crystal  symmetry  system  method  remark  result
Ba2ScTaO6  P4/mmm, No. 123  -  SevenNet-l3i5 (machine-learned potential)  without LO-TO splitting  top zone-centre optical mode 716 1/cm
SiP2O7  P6_3/m, No. 176  under biaxial strain of +3% in the (0001) plane, other dimensions fixed  PBE+D3(BJ)  -  calculated bandgap energy 5.7 eV
Al2PSb  R3m  -0.8% biaxial strain in the (0001) plane  PBEsol  -  V/N 24 A^3/atom
NbMoS2Se2  P-6m2, No. 187  at p = 6 GPa  LDA  -  D(E_F) 0.543 states/eV per atom
HfSi3C4  P3m1, No. 156  -  PET-MAD-S 1.6 (machine-learned potential)  -  V/N 12 A^3/atom
ordered AlP0.5As0.5  R3m, No. 160  -  r2SCAN  -  electron band mass 0.32 m_0
MoHfP2  P-3m1  -  MACE-MPA-0 (machine-learned potential)  -  arithmetic mean of the Voigt and Reuss shear moduli 108.9 GPa; polycrystalline Young's modulus (Hill) 275.4 GPa; elastic tensor component C11 270.2 GPa; elastic tensor component C12 115.8 GPa; elastic tensor component C13 164.7 GPa; elastic tensor component C33 365.3 GPa
PtFe  Pm-3m, No. 221  -  PBEsol  not the ground state; without LO-TO splitting  top zone-centre optical mode 170 1/cm
WS3  P4/ncc  -  r2SCAN  doubtful: it includes the strain energy of another functional's geometry  E_form -0.4 eV per atom
LiAg7  Fm-3m, No. 225  -  r2SCAN  -  near-Fermi-level density of states (DOS, window half-width ≈ 0.2 eV) 0.279 states/eV per atom; arithmetic mean of the Voigt and Reuss shear moduli 33.18 GPa; polycrystalline Young's modulus (Hill) 88.83 GPa; elastic tensor component C11 115.6 GPa; elastic tensor component C12 79.73 GPa; elastic tensor component C44 50.02 GPa
B2 NiAl  Pm-3m  -1.6% uniaxial strain along [001]  PET-OMat-S (machine-learned potential)  -  lowest q = 0 optical phonon frequency ν_opt (minus sign if imaginary) 293.9 1/cm
NbTi2MoS8  P-6m2, No. 187  under uniaxial strain of +0.8% in the [11-20] direction  PBE+D3(BJ)  -  calculated bandgap energy 0.0 eV
MnCl2  C2/m, No. 12  under uniaxial strain of +1% in the [100] direction  rev-vdW-DF2  -  magnetic moment 0.0 μB per atom
HfTaNbZrO8  Cmm2, No. 35  under uniaxial strain of +3% in the [100] direction  r2SCAN  -  elastic strain energy 12.28 meV per atom; σ (uniaxial, tension positive) 10.80 GPa
SnSiO3  R-3, No. 148  -  MACE-MPA-0 (machine-learned potential)  without LO-TO splitting  top zone-centre optical mode 742 1/cm
NaIO2Br2  Cmcm, No. 63  -  LDA  -  calculated E_g (direct) 1.992 eV
In6NP3Sb2  P3m1  -1.6% uniaxial strain along [1-100]  r2SCAN  -  lattice parameter a 4.169 Å; cell parameter along the c axis 21.02 Å; density 5.393 g/cm³; average nearest-neighbor distance 2.510 Å; minimum first-shell coordination distance d_min of P 2.517 Å; maximum first-shell P–neighbour separation r_max 2.598 Å
Sc3InO6  R3, No. 146  -  PBE  doubtful  hole effective mass m_h* harmonically averaged over directions 2.339 m_0
Pb2Zr2N3Cl3  Pmm2, No. 25  -  PBE  -  E_form -0.6 eV per atom
MnFeNi2  C2/m, No. 12  -  MACE-MPA-0 (machine-learned potential)  not the ground state  V/N 11 A^3/atom
WAg  Cmmm  at 7.5 GPa  PBEsol  -  maximum first-shell W–neighbour separation r_max 3.175 Å; dilatation ΔV/V -3.556 %
BiPTa2O4S4  -  sheet  PBEsol  -  electron band mass 0.63 m_0
MnNi2Sb  P6_3/mmc, No. 194  -  SevenNet-0 (machine-learned potential)  -  B_0 119 GPa
Ba2TaSnO6  P4/mmm, No. 123  -  MACE-MPA-0 (machine-learned potential)  -  E_form -2.7 eV per atom
Al2AsSb  P-4m2  -  PBEsol  -  arithmetic mean of the Voigt and Reuss shear moduli 33.18 GPa; polycrystalline Young's modulus (Hill) 84.39 GPa; elastic tensor component C11 112.5 GPa; elastic tensor component C12 26.23 GPa; elastic tensor component C13 46.39 GPa
NiPdSi2  P2_1, No. 4  at p = 12 GPa  PET-OMat-S (machine-learned potential)  -  V/N 12 A^3/atom
Ti3Mn3InSb  Amm2, No. 38  -  PBEsol  doubtful  V/N 15 A^3/atom
MoIrSi  F-43m, No. 216  at the lattice parameters of MoCoSi  r2SCAN  -  near-Fermi-level density of states (DOS, window half-width ≈ 0.2 eV) 0.586 states/eV per atom
HfTi5N6  P-6m2, No. 187  -  MACE-MPA-0 (machine-learned potential)  -  B_0 265 GPa
CaSrCuO3  Imm2, No. 44  -  PBE  doubtful: it includes the strain energy of another functional's geometry  E_form -2.1 eV per atom
NiBr2  R-3m, No. 166  -  CHGNet 0.3.0+D3(BJ) (machine-learned potential)  -  lowest q = 0 optical phonon frequency ν_opt (minus sign if imaginary) 58.51 1/cm
HfWN2  P-6  +0.75% biaxial strain in the (0001) plane  PET-MAD-S 1.6 (machine-learned potential)  -  elastic strain energy 2.179 meV per atom; average in-plane normal stress (+ tensile, − compressive) 4.123 GPa